Computed values

Li2BeCl4 in Pnma | r2SCAN | calculated density: 2.07 g cm⁻³ | energy relative to the most stable decomposition products: -11 meV/atom | atomization energy per atom: 3.64 eV per atom
Ac2 H1 O2 P1 in Cm, #8 | r2SCAN+D4 | calculated density: 7.48 g cm⁻³ | energy relative to the most stable decomposition products: -19 meV/atom
As2 Na1 Sn2 in R$\bar{3}$m, #166 | optB86b-vdW | calculated density: 5.25 g cm⁻³ | energy relative to the most stable decomposition products: -25 meV/atom | density of states at the Fermi energy: 0.34 per eV per atom
Ge1 Mg3 Se4 in P4/nmm, #129 | r2SCAN+rVV10 | calculated density: 4.61 g cm⁻³ | energy relative to the most stable decomposition products: 37 meV/atom | atomization energy per atom: 3.67 eV per atom
InSb in Pbam | r2SCAN+rVV10 | calculated density: 5.57 g cm⁻³ | energy relative to the most stable decomposition products: 45 meV/atom | atomization energy per atom: 2.88 eV per atom; vs experimental value: InSb (F-43m): density = 5.775 g/cm³ (298 K), cohesive energy = 128 kcal/mol, or 2.78 eV per atom (four-coordinate structure)
Ag1 Cu2 Ta1 Te4 in P$\bar{4}$2m, #111 | r2SCAN+rVV10 | calculated density: 6.96 g cm⁻³ | energy relative to the most stable decomposition products: -6 meV/atom | atomization energy per atom: 4.00 eV per atom
C2 Ca1 in Cmcm, #63 | r2SCAN | calculated density: 2.77 g cm⁻³ | energy relative to the most stable decomposition products: 152 meV/atom | atomization energy per atom: 5.85 eV per atom | density of states at the Fermi energy: 0.19 per eV per atom; vs experimental value: C2 Ca1 (I4/mmm): density = 2.27 g/cm³
CaTa2CN2 in P63/mmc | r2SCAN | calculated density: 10.42 g cm⁻³ | energy relative to the most stable decomposition products: -5 meV/atom | atomization energy per atom: 7.06 eV per atom | density of states at the Fermi energy: 0.16 per eV per atom